Simulation summary

- tungstyl chloride (Pmc21), -3% biaxial strain in the (100) plane, other dimensions held: rVV10 lowest ω_opt(Γ) (< 0 if imaginary) 19.31 1/cm